Simulation summary

Al6GaP4As3 [R3m, #160], neutral vacant Al site (VAl) (site 3 of 6), supercell size: 42 atoms, reference: pure elements | DFT-LDA (remark: doubtful: it includes the strain energy of another functional's geometry) | energy of formation 5.3 eV